DFT results

Q: What does hybrid DFT (HSE06) give for Na in an interstitial position in ordered Ga0.125Al0.875N [Cm, #8] (ordered phase of the alloy)?
A: The distance from the Na atom to its nearest neighbour, N (charge +1) is 2.10 Å.

Task: estimate the hybrid DFT (HSE06) result for Na in an interstitial position in α-Si3N4 [P31c, #159] (remark: this charge state isn't settled).
Answer: distance from the Na atom to its nearest neighbour, N (charge -1) 2.36 Å